formula, symmetry, system, method, remark, E_surf [J/m^2]
hexagonal Hf₂CN, #194, (20-23)-oriented surface, DFT (r2SCAN), -, 2.43
orthorhombic HgAuTeI, #51, (112)-oriented surface, r2SCAN+rVV10, perhaps lowered by a distortion, 0.26